Calculations on O8 Si2 Ti1 Zr1 (#1) with PET-OMat-S (machine-learned potential) yield a ΔH_mix relative to TiSiO4 (C2) and ZrSiO4 (C2) of 3.639 meV/atom.